Simulation summary

Within r2SCAN-D4//ωB97X-D3(BJ), the gas-phase protolysis TiI4 + H2O2 → Ti(OOH)I3 + HI (remark: the same calculation in ωB97M-V missed its lab check on activation energies) is found to have a singlet TS enthalpy relative to isolated reactants (T = 298 K) of -16.8 kJ/mol. Within LAK + Boltzmann transport with a constant relaxation time, BaPd2P4 [I4/mmm] (r2SCAN structure) (remark: the same calculation in r2SCAN missed its lab check on Hall coefficients for a constant mean free path) is found to have an ordinary Hall coefficient for B ∥ a and ωcτ ≪ 1 at 295 K (RH < 0 for electrons) of 4.33 ×10⁻¹⁰ m³/C, a low-field ordinary RH (295 K, H ∥ c) of 19.6 ×10⁻¹⁰ m³/C and an ordinary RH at 295 K (low-field limit, directional average, negative if electron-like) of 9.41 ×10⁻¹⁰ m³/C. Within r2SCAN+rVV10, layered hexagonal phase of GaN containing calcium at 16.7% and germanium at 16.7% of the cation sites, constrained to stay flat (zero pressure, one Ga32Ca8Ge8N48 SQS) (remark: not checked against measurements) is found to have a unit-cell dimension a of 3.423 Å and a cell length c of 4.629 Å. C_i in 4H-SiC [P6_3mc, No. 186] (total magnetic moment 0 μB for q = +2 and 1 μB for q = +1) was studied in HSE06 (remark: such values missed their lab check), where its PL FWHM (0 K, electron capture, initial charge +2) equals 0.41 eV. the gas-phase reaction [B(NEtMe)3]2 → 2 B(NEtMe)3 was studied in ωB97M(2)//PBE0-D3(BJ) (remark: not checked against measurements; a species has a lower, rearranged form; the dimer is a loose pair), where its dissociation enthalpy at 298 K equals 25.9 kJ/mol. thermal Ir ALD on Ir(111) with (EtCp)Ir(CHD) as the precursor, O2 as the first co-reactant and NH3 as the second (doses: 10 Pa for 2 s then 100 Pa for 10 s then 100 Pa for 10 s, with 5 s purges, chd: 1,3-cyclohexadiene) was studied in a mean-field microkinetic model on RPBE//rev-vdW-DF2 (worse than guessing on published processes) (remark: this model missed its lab check; the model has no sink for the precursor's carbon, so any that stays limits growth; etching; that may be false, as this functional puts deposition too far uphill; etching may be this functional's error), where its net Ir growth per cycle at 100 °C equals -40 atoms/nm², its net Ir growth per cycle at 200 °C equals -620 atoms/nm², its net Ir growth per cycle at 300 °C equals -4100 atoms/nm² and its net Ir growth per cycle at 400 °C equals -41000 atoms/nm². Within PBEsol ΔSCF on r2SCAN+rVV10 geometries, a surface N atom (bonded to 4 Al; 2.5 Å below the surface's top heavy atom; one of 12 alike) of AlN(0001) surface with 3/4 of the topmost Al atoms terminated by NH2 and the remaining 1/4 by NH3 (remark: its lab check passed, but had no case like this; the slab has an unscreened polarization field; the slab's own field lowers the top's lines by roughly 0.55 eV against the substrate's) is found to have a N 1s binding energy shift relative to the substrate peak of -0.20 eV. Within PBEsol on HSE06 geometries, the V_O-V_O associate in alpha-Al2O3 [R-3c, No. 167] (charge -1, spin 1/2, about Ci symmetry, nucleus: O with 4 Al at 1.85 to 2.01 Å, 3.2 Å from the atom with the most spin, mean of 2 alike) is found to have an isotropic ¹⁷O hyperfine constant A_iso of -33.8 MHz, an A_dip(¹⁷O) (A∥ = A_iso + 2A_dip) of -2.89 MHz, a ¹⁷O NQCC of 2.24 MHz and a net spin within the atom's Voronoi cell of 0.027 electrons. Within rev-vdW-DF2//r2SCAN+rVV10, the reaction OH* → O* + H* (decomposition of an adsorbed fragment; the group's H moves to a surface N atom that is three or more bonds from its site, and its O atom bonds to a surface Ga atom that is two bonds from its site) at two bonded surface atoms (Ga-OH and N-H) on otherwise clean GaN(10-10) (1.32 nm² cell) (remark: r2SCAN+rVV10 missed its lab check on barriers) is found to have an activation energy barrier (Ea) of 1.29 eV and an Ea,rev of 0.58 eV. The reaction Si-OH + HCl → Si-Cl + H2O of one molecule with one Si-OH bond in amorphous SiO2 (OH/Si = 1/6, modeled as Si36O75H6) (at one 1.62 Å bond picked for a low product, with the attacked Si bonded to 4 O, and the leaving O to 1 H and 1 Si at an angle of 124° to the bond, with the molecule beside it, before it reacts) was studied in r2SCAN+rVV10 (remark: the glass is a bond-switching model), where its Bader charge on Si at the site of attack equals 3.26 e, its q_Bader(leaving O) equals -1.48 e, its Bader charge of the chlorine from the molecule equals -0.38 e and its Bader charge on the transferred H atom equals 0.39 e. A surface Mg atom (bonded to 5 O, and to O of the adsorbate; 0.1 Å above the adsorbate-free surface's top heavy atom; one of 2 alike) beside intact adsorbed CO2 on bare MgO(100) (coverage 0.71 per nm²) was studied in HSE06 ΔSCF on r2SCAN+rVV10 geometries (remark: its calibration, in a metal, may not carry over), where its Mg 2p3/2 binding energy (referenced to the vacuum level of the adsorbate-free surface, calibrated to one measured line) equals 54.00 eV. Interstitial Al in Al3Ni [Pnma] (having pushed one Ni off its site) was studied in LAK + defect scattering theory (remark: not checked against measurements; less reliable, as a host atom has left its site), where its Δρ0,avg/c in the dilute limit equals 21.0 μΩ cm per at.%. S-substitutional Se in freestanding ML GaS was studied in dielectric-dependent range-separated hybrid r2SCAN, where its stable defect charge q (EF = midgap) equals 0.00 e and its sole thermodynamically stable charge equals 0.00 e. Within r2SCAN, N_O in amorphous In-Ga-Zn-O (In:Ga:Zn = 2:3:1) (per-site values, averaged) (remark: a learned potential made the glass; not checked against measurements, and a related check on crystals missed; the sites that gave a value needn't be typical) is found to have a V_O filling energy per ½N2 (charge 0 vacant, -1 occupied, εF at the CBM, negative if energy is released) of 0.16 eV and a V_O filling energy per ½N2 (charge +2 vacant, -1 occupied, εF at the CBM, negative if energy is released) of 0.21 eV. P on Se's site in free-standing monolayer MoSSe (Janus 2H) was studied in r2SCAN+rVV10 (remark: not checked against measurements), where its formation energy when neutral (from black P and solid Se) equals 1.54 eV. Within harmonic transition-state theory on rev-vdW-DF2, the MoSi2(10-11) surface reaction SiH2I* → SiH2* + I* (hexagonal crystal structure, Si-terminated slab) (remark: this method missed its lab check on barriers; the surface itself rearranges) is found to have a log10 of the forward rate coefficient in s⁻¹ at 200 °C of 11.5, a log10 of the forward rate coefficient in s⁻¹ at 300 °C of 11.7, a log10 of the forward rate coefficient in s⁻¹ at 400 °C of 11.8 and a log10 of the site-normalized backward rate constant in s⁻¹ at unit coverages, 300 °C of 6.6. Within HSE06 on r2SCAN+rVV10 geometries, an unsupported 5-cation-layer (010) slab cleaved from ferroelectric o-HfO2 (Pca21) (polar axis: c, adsorbates: none) (remark: not checked against measurements; it may have no barrier to the lower form; only metastable; the k-mesh can miss a band edge) is found to have an ionisation potential referenced to the higher of the two faces' vacuum levels of 8.15 eV, an ionisation potential referenced to the lower of the two faces' vacuum levels of 8.08 eV, an E_vac − E_CBM at the surface with the higher vacuum level of 3.00 eV, an E_vac − E_CBM on the side where the vacuum level is lower of 2.93 eV and a calculated bandgap energy (counting any surface states) of 5.2 eV. Within r2SCAN+rVV10, the reaction Ta-O + NH3 → Ta-NH2 + H-O of one molecule with one Ta-O bond in amorphous Ta2O5 (at one 2.04 Å bond picked for a low transition state, with the attacked Ta bonded to 6 O, and the leaving O to 2 Ta at an angle of 110° to the bond, at the transition state) (remark: a learned potential made the glass; other bonds change too; the attacked bond doesn't fully break) is found to have a magnitude of the imaginary frequency with all other glass atoms fixed of 65 1/cm, an interatomic distance from the attacked Ta center to the leaving-group O of 2.17 Å, a distance between the attacked Ta and the N of the molecule of 3.08 Å, a N–H distance (N from the molecule, H the transferred atom) of 2.03 Å and an O(leaving)–H(transferred) distance of 0.98 Å. monoclinic HfO2, space group P21/c, doped with scandium (6.25% of cation sites) and containing 1.56% compensating oxygen vacancies (-2% biaxial strain relative to the polar phase's (001) plane, lowest-energy orientation for this phase, one Hf30Sc2O63 SQS cell) was studied in PBEsol (remark: not checked against measurements), where its shortest edge length of the pseudo-cubic unit cell equals 4.917 Å, its bpc (apc ≤ bpc ≤ cpc) equals 5.117 Å and its length of the longest pseudocubic cell edge equals 5.346 Å. SiHCl2* → SiHCl* + Cl* on Ni/Si-terminated NiSi(111) was studied in harmonic transition-state theory on RPBE//rev-vdW-DF2, where its log10 of the forward rate coefficient in s⁻¹ at 200 °C equals 8.2, its log10 of the forward rate coefficient in s⁻¹ at 300 °C equals 9.0, its log10 of the forward rate coefficient in s⁻¹ at 400 °C equals 9.6 and its log10 of the site-normalized backward rate constant in s⁻¹ at unit coverages, 300 °C equals 4.3. A Ga atom (neighbours O at 1.81, 1.88 and 1.90 Å; nearest metal Zn at 3.14 Å; 1.75 Å from the defect) with the most spin in its sphere at an O vacancy (charge +1; the missing O was bonded to 1 In and 2 Ga; nearest metals Ga at 1.8 Å, In at 2.0 Å, Ga at 2.2 Å, Zn at 3.4 Å and In at 3.6 Å) in amorphous In-Ga-Zn oxide (In:Ga:Zn = 2:1:1) was studied in HSE06 on r2SCAN geometries (remark: a learned potential made the glass; this form is never the stable one in HSE06), where its spin-up minus spin-down s-electron count in the atomic PAW sphere equals 0.093 electrons, its atomic p spin population (PAW sphere) equals 0.107 electrons and its local d spin magnetization in the PAW sphere equals 0.007 electrons. Within r2SCAN, an In atom (bonded to 5 O; 3.73 Å from the defect) at an O vacancy (charge +2; the missing O was bonded to 3 In and 1 Ga; nearest metals In at 2.2 Å, In at 2.3 Å, Ga at 2.3 Å, In at 2.7 Å and In at 3.4 Å) in amorphous InGaZnO4 (cooled at 270 K/ps) (remark: not checked against measurements; a learned potential made the glass; the structure isn't a minimum in HSE06; without the cell's charged background, about 0.2 eV higher per unit of positive charge; with the core hole its sign may differ) is found to have an In 1s binding energy shift in the initial-state approximation, relative to the In mean in the pristine film of 0.43 eV and a change in the atom's initial-state In 1s binding energy on introducing the defect of 0.11 eV. The etch step *MoO2 + *Cl → MoO2Cl(g) (the Mo is an adatom, and takes Cl from the terrace) on (110) surface of molybdenum carrying 3.6 Cl per nm² on the terrace (cell area 1.12 nm²) was studied in r2SCAN+rVV10, where its molybdenum-chlorine distance in the transition-state geometry, for the bond that forms equals 2.37 Å, its Mo–Cl distance at the saddle point, shorter of two bonds broken by the reaction equals 4.09 Å, its Mo–Cl distance at the saddle point, longer of two bonds broken by the reaction equals 5.76 Å and its lower bound on the imaginary frequency of the first-order saddle point equals 75 1/cm. Within r2SCAN on HSE06 geometries, interstitial Mn in diamond cubic Si [Fd-3m] (charge +1, spin 2, about C3v symmetry, nucleus: Si with 4 Si at 2.35 to 2.36 Å, 4.75 Å from the atom with the most spin) (remark: the isotropic part lacks core polarization) is found to have a ²⁹Si Fermi contact term of 3.03 MHz and an anisotropic HF interaction constant b for ²⁹Si (defined by A∥ = a + 2b) of -0.27 MHz. Within r2SCAN+rVV10, the reaction HfCl4 → HfCl3* + Cl* at a full inhibitor layer of 1,2,4-triazole (bound by triazole → C2H3N3*; 3.8 per nm²), less one molecule per cell, on clean ruthenium (0001) surface (supercell area of 1.57 nm²) (remark: an unconfirmed saddle; the inhibitors move aside, over an unknown barrier) is found to have a reacting Hf-Cl distance at the transition state of 3.05 Å, a reacting Hf-Ru distance at the transition state of 2.60 Å and a reacting Cl-Ru distance at the transition state of 3.40 Å. Within optB88-vdW//rev-vdW-DF2, surface decomposition of SiCl4* to SiCl3* + Cl* on the Si termination of CoSi2(111) (remark: the same calculation in rev-vdW-DF2 missed its lab check) is found to have an activation energy from the adsorbed reactant of 1.14 eV and an apparent activation energy relative to the gas-phase reactant of 0.63 eV. InGaZnO4 (space group R3m) with 4% Al substitution on the Zn sublattice (4.9×10²⁰ cm⁻³) (host crystal with unmixed Ga and Zn layers at its undoped r2SCAN lattice constants, regularly spaced neutral dopants, without spin-orbit effects) was studied in LAK on r2SCAN geometries (remark: the same calculation in HSE06 missed its lab check), where its EF − EV equals 2.751 eV, its energy upshift ΔE of the fundamental absorption edge equals 0.776 eV, its electron conductivity effective mass equals 0.360 m₀ and its ωp (unscreened) equals 1.37 eV. Within HSE06-D3//r2SCAN+rVV10, tBuOH adsorbed on α-cristobalite SiO2(101) with 2.4 OSiMe3 and 2.4 OH per nm² (molecular adsorption, coverage 0.61 nm⁻²) (remark: not checked against measurements; distant slab atoms move, so it may depend on the cell's size; one of several forms of this termination) is found to have an energy of adsorption, negative when adsorption is favorable of -0.61 eV. Rh(c-CH2CH2CHCHCH2CHCHCH)* → Rh* + c-CH2CH2CHCHCH2CHCHCH* on Rh(211) was studied in r2SCAN+rVV10//rev-vdW-DF2 (remark: the same calculation in rev-vdW-DF2 missed its lab check; the barrier may be too low, as DFT didn't follow the whole path; DFT didn't follow the whole path; the slab's lower magnetic state isn't used), where its activation energy from the adsorbed reactant equals 0.94 eV. The reaction SiH3Cl(g) → SiH3* + Cl* (dissociative adsorption) at the two atoms of one dimer (bare Ge and bare Ge) on otherwise H-covered Si(001) with a (2×1) reconstruction (surface supercell of 2.36 nm²) was studied in rev-vdW-DF2//r2SCAN+rVV10 (remark: r2SCAN+rVV10 missed its lab check on barriers), where its Ea (relative to the adsorbed state) equals 0.44 eV, its transition-state energy relative to the separated reactants equals 0.04 eV, its Ea,rev equals 1.51 eV and its overall kinetic barrier (largest cumulative energy climb between any state and a later one) equals 0.44 eV. the gas-phase dissociative electron attachment e⁻ + HfF4(OMe2) → HfF4⁻ + Me2O was studied in ωB97M-V//ωB97X-D3(BJ) (remark: not checked against measurements), where its minimum energy thermochemically required for the reaction at 0 K equals 0.55 eV. the gas-phase ligand exchange Pt(acac)2 + Zn(C2H5)2 → Pt(C2H5)(acac) + Zn(C2H5)(acac) (acac: acetylacetonate) was studied in ωB97X-D3(BJ), where its ΔS‡ (298 K, 1 bar, singlet path, vs. separated reactants) equals -177.3 J/(mol K) and its zero-point energy of the singlet transition state relative to the separated reactants equals -2.3 kJ/mol.